Calculated properties

Q: What does r2SCAN with HSE06 band edges give for ScNi2 on Ga2AsP(001) (remark: this method failed its lab check)?
A: The electron Schottky barrier is 0.86 eV and the hole Schottky barrier is 0.95 eV.

Task: estimate the a dielectric-dependent hybrid with spin–orbit coupling result for the β-In0.5Al0.5GaO3/β-Ga2O3 interface, strained to β-In0.5Al0.5GaO3 (001) (remark: this method failed a lab check: barrier for holes).
Answer: valence band offset (β-In0.5Al0.5GaO3 relative to β-Ga2O3) 0.122 eV

Q: What does r2SCAN+rVV10 with HSE06 band edges give for Pb(001) on top of lithiophosphate-structured Li<sub>3</sub>PO<sub>4</sub>(110)?
A: The electron Schottky barrier is 4.56 eV.

Q: What does r2SCAN+rVV10 give for monolayer phosphorene in contact with Fe(110) (remark: the sheet didn't stay whole)?
A: The work of separation without relaxation is 3.857 J/m2, the interfacial separation d<sub>int</sub> is 1.782 Å, the contact work function is 5.061 eV and the change in vacuum level upon adsorption of the 2D material is -0.564 eV.

Q: What does a dielectric-dependent hybrid with spin–orbit coupling give for the Ba<sub>0.5</sub>Sr<sub>0.5</sub>Hf<sub>0.5</sub>Ti<sub>0.5</sub>O<sub>3</sub>/BaSnO<sub>3</sub> interface, strained to BaSnO<sub>3</sub> (001) (remark: this method failed a lab check: barrier for electrons)?
A: The conduction band offset (BaSnO<sub>3</sub> relative to Ba<sub>0.5</sub>Sr<sub>0.5</sub>Hf<sub>0.5</sub>Ti<sub>0.5</sub>O<sub>3</sub>) is -1.678 eV.

Q: What does r2SCAN+rVV10 give for Nb(110) on top of rutile-structured MgF<sub>2</sub>(101) (remark: this method failed a lab check: a work of adhesion's change between two substrates)?
A: The interfacial work of separation is 0.85 J/m2, the interfacial work of adhesion (bounded above by 2γ of the metal) is 0.85 J/m2 and the contact angle (CA) is 131 degrees.

Q: What does r2SCAN+rVV10 give for chalcopyrite AgAlTe<sub>2</sub>(103) with a chalcopyrite CuInTe<sub>2</sub>(103) overlayer, lattice match 2?
A: The interfacial work of separation is 1.22 J/m2, the minimum film–substrate interatomic distance is 2.60 Å and the dipole at the interface is -0.44 eV.

Task: estimate the r2SCAN+rVV10 result for hexagonal MoTe<sub>2</sub>(0001) with a cubic NiAl(111) overlayer (remark: this method failed a lab check: work of separation).
Answer: interfacial work of separation 1.08 J/m2

Task: estimate the r²SCAN result for the RuAl/Si(001) metal-semiconductor junction.
Answer: areal energy density of the interface 0.05 J/m2

Task: estimate the r2SCAN+rVV10 with HSE06 band edges result for the cubic NiAl(110)/cubic C(110) interface (remark: this method failed a lab check: a barrier's change between two metals on one substrate).
Answer: electron Schottky barrier 3.99 eV and hole Schottky barrier 1.32 eV

Task: estimate the r2SCAN+rVV10 with HSE06 band edges result for the rhombohedral Y<sub>2</sub>C(0001)/chalcopyrite CuInTe<sub>2</sub>(103) interface (remark: this method failed a lab check: a barrier's change between two metals on one substrate).
Answer: electron Schottky barrier 0.16 eV and hole Schottky barrier 0.67 eV

Task: estimate the r2SCAN with HSE06's opening result for amorphous SiO<sub>2</sub>/largely crystalline HfO<sub>2</sub> with an oxide layer whose cations are 75% La and 25% Ac (remark: a learned potential made the glass).
Answer: calculated E<sub>g</sub>(slab) 4.900 eV